Calculated properties

AgTbTe2 in No. 113 by HSE06 hybrid DFT (remark: not the ground state; doubtful) -> calculated bandgap 1.5 eV